Computed values

* bare NiSi(010), in the setting Pnma, whose b is the shortest axis, surface Ni atom (bonded to 5 Si, and to F of the adsorbate; 0.3 Å above the adsorbate-free surface's top heavy atom) beside intact adsorbed TaF5, coverage 0.89 per nm²: r²SCAN+rVV10 (remark: the thin slab distorts; the surface is metastable, as it has a lower form; partly dissociated, with a bond stretched by over 18%; at best metastable, as a reacted form is lower) shortest Ni–Si bond 2.23 angstrom, distance from Ni to its farthest bonded Si neighbor 2.58 angstrom, length of the Ni-F bond to the adsorbed species 2.21 angstrom